DFT results

ordered AlAs0.6Sb0.4 (space group I-4m2) by DFT-PBEsol => elastic stiffness coefficient c13 48.18 GPa, elastic stiffness coefficient c33 92.54 GPa, elastic stiffness coefficient c44 43.32 GPa, νH 0.272, Vickers hardness (empirical model) 5.164 GPa, speed of sound (longitudinal, polycrystalline) 5.249 km s⁻¹
PbCdSSe (space group C2/m) by N12-SX => calculated band gap Eg 1.3 eV